Crystal	Symmetry	System	Theory	Remark	Result
C	Fd-3m	interstitial Si, neutral, 2 unpaired electrons, 1e20 defects/cm³	HSE06 (partly with r2SCAN force constants) + T-matrix and Boltzmann transport	the same calculation in r2SCAN missed its lab check; leaves out scattering by the defect's spin or reorientation; from a small supercell, whose images affect the defect strongly	mode-averaged phonon-defect scattering rate at 4 THz with only the interatomic force constants (IFCs) perturbed 0.67 ns⁻¹; mode-averaged phonon-defect scattering rate at 6 THz with only the interatomic force constants (IFCs) perturbed 4.0 ns⁻¹; mode-averaged phonon-defect scattering rate at 8 THz with only the interatomic force constants (IFCs) perturbed 82 ns⁻¹; mode-averaged phonon-defect scattering rate at 12 THz with only the interatomic force constants (IFCs) perturbed 110 ns⁻¹; mode-averaged phonon-defect scattering rate at 16 THz with only the interatomic force constants (IFCs) perturbed 200 ns⁻¹; mode-averaged phonon-defect scattering rate at 24 THz with only the interatomic force constants (IFCs) perturbed 140 ns⁻¹
3C-carborundum	F-43m	H substituting for C (H_{C}), charge +1, H relaxed off the site, like an interstitial beside a vacancy, no free-carrier scattering, 1e20 defects/cm³	PBEsol (partly with r2SCAN force constants) + T-matrix and Boltzmann transport	the same calculation in r2SCAN missed its lab check on dopants that give free carriers; the defect's scattering is probably a little low; from a small supercell, whose images affect the defect strongly	mode-averaged phonon-defect scattering rate at 2 THz with only the interatomic force constants (IFCs) perturbed 1.8 ns⁻¹; mode-averaged phonon-defect scattering rate at 3 THz with only the interatomic force constants (IFCs) perturbed 21 ns⁻¹; mode-averaged phonon-defect scattering rate at 4 THz with only the interatomic force constants (IFCs) perturbed 250 ns⁻¹; mode-averaged phonon-defect scattering rate at 6 THz with only the interatomic force constants (IFCs) perturbed 240 ns⁻¹; mode-averaged phonon-defect scattering rate at 8 THz with only the interatomic force constants (IFCs) perturbed 140 ns⁻¹; mode-averaged phonon-defect scattering rate at 12 THz with only the interatomic force constants (IFCs) perturbed 110 ns⁻¹